{"compound": "TeSe₃O", "space_group": "P1", "system": "point defect F_{O}, Wyckoff site 1a, x = 0.77, y = 0.61, z = 0.89", "method": "r2SCAN+rVV10 with HSE06 band edges", "remark": "further charges may be stable", "transition level above valence band (+1/-1) [eV]": 0.94, "transition level below conduction band (+1/-1) [eV]": 0.90}
{"compound": "rorisite (CaClF)", "space_group": "P4/nmm", "system": "(103) surface, ending in CaCl over F, from the bulk band edges", "method": "r²SCAN", "electron affinity [eV]": 1.13}
{"compound": "PbCd₃Cl₈", "space_group": "R3̄m", "method": "r2SCAN+rVV10", "exfoliation energy [meV/Å²]": 11.7, "exfoliation energy [meV/atom]": 53, "layer ionisation energy [eV]": 7.46}
{"compound": "Ge₂P₂Se₆", "space_group": "Pc", "method": "r2SCAN+rVV10", "exfoliation energy [meV/Å²]": 24.1, "exfoliation energy [meV/atom]": 80, "layer ionisation energy [eV]": 5.77, "layer electron affinity [eV]": 3.71}
{"compound": "nowackiite (Cu₆Zn₃As₄S₁₂)", "system": "point defect Mg_{Cu}, Wyckoff 9b, (x, y, z) = (0.04, 0.59, 0)", "method": "r2SCAN with HSE06 band edges", "remark": "further charges may be stable", "zero phonon line (hole capture at charge -1) [eV]": 0.98, "relaxation energy (hole capture at charge -1) [eV]": 0.27, "mean phonon energy (hole capture at charge -1) [meV]": 21, "lower bound on the Huang Rhys factor (hole capture at charge -1)": 13.1, "classical barrier to nonradiative capture (hole capture at charge -1) [eV]": 0.45, "emission peak if radiative (hole capture at charge -1) [eV]": 0.71}
{"compound": "Na₁₄Mn₂O₉", "space_group": "P3̄", "system": "(101̄0)-oriented surface, terminated by Na over NaO, from the bulk band edges", "method": "HSE", "ionization energy [eV]": 3.24}
{"compound": "CoAs₂O₆", "space_group": "P3̄1m", "system": "(101̄1)-oriented surface, terminated by a half-occupied layer of Co over O, from the bulk band edges", "method": "r2SCAN+U", "ionization energy [eV]": 8.32}
{"compound": "tetradymite-type Sb2Te2Se", "space_group": "R-3m", "system": "F on Se's site", "method": "HSE", "remark": "further charges may be stable", "transition level above valence band (+1/0) [eV]": 0.35, "transition level below conduction band (+1/0) [eV]": 0.00}